First-principles data

AgAl$_{3}$Ni (P3m1, #156)
functional: EAM (force field)
energy of mixing from Ag2Al3 and Ni2Al3 in the P-3m1 structure: -3.141 meV/atom